Calculated properties

We ran r²SCAN on ZnSiAs2 (space group R3m) and found that its lowest optical phonon at the zone centre (negative if imaginary) is 67.31 cm⁻¹. When Sc2PbTiO6 (space group R3) (+1.2% biaxial strain in the (0001) plane) is calculated with GGA-PBEsol, the lowest optical phonon at the zone centre (negative if imaginary) is 74.87 cm⁻¹, the mean electronic relative permittivity is 6.196, the long-wavelength refractive index (mean over directions) is 2.489 and the birefringence (extraordinary less ordinary index) is -0.100. When TiNbC2 (space group P-6m2) is calculated with GGA-PBEsol, the lowest optical phonon at the zone centre (negative if imaginary) is 282.9 cm⁻¹, the resistivity from phonons at 300 K (in the basal plane) is 37.83 μΩ cm, the resistivity from phonons at 300 K (along c) is 7.093 μΩ cm, the electron-phonon coupling constant λ is 0.493 and the electrons' mean free path at 300 K is 8.866 nm. When Pb2ZrTaO6 (space group R3m) is calculated with SevenNet-0 (machine-learned potential), the lowest optical phonon at the zone centre (negative if imaginary) is -38.61 cm⁻¹. We ran HSE on Sr2PdAg (space group P4/mmm) and found that its lowest optical phonon at the zone centre (negative if imaginary) is 58.66 cm⁻¹. We ran r²SCAN on delafossite silver gallium oxide (space group R-3m) (-3% uniaxial strain along [0001]) and found that its lowest optical phonon at the zone centre (negative if imaginary) is 83.01 cm⁻¹. We ran GGA-PBEsol on Pb2CdSnSe4 (space group P2/m) and found that its lowest optical phonon at the zone centre (negative if imaginary) is 33.54 cm⁻¹. We ran WC on alpha′-Ag3In (space group Pm-3m) (+1% uniaxial strain along [111]) (remark: doubtful: the k-mesh, or the interpolation on it, may be too coarse) and found that its lowest optical phonon at the zone centre (negative if imaginary) is 97.85 cm⁻¹.